- monoclinic zirconia, nearest-neighbor C_O–C_O pair, charge -1, spin 1/2, on the O site with 4 Zr at a mean 2.21 Å and the O site with 3 Zr at a mean 2.09 Å, about C1 symmetry, nucleus: Zr with 5 O at 2.04 to 2.51 Å and 2 C at 2.14 to 2.18 Å, 2.18 Å from the atom with the most spin: r2SCAN on HSE06 geometries (remark: hardly checked against measurements for such a metal; this charge is never the stable one; much of the isotropic part may be the PAW potential's error; the isotropic part is numerically unsure by about 3 MHz; the orbital term is left out, and may be large; the isotropic part lacks core polarization; in a test radical the isotropic part was over 25% off the all-electron value) ⁹¹Zr isotropic hyperfine coupling constant 10.7 MHz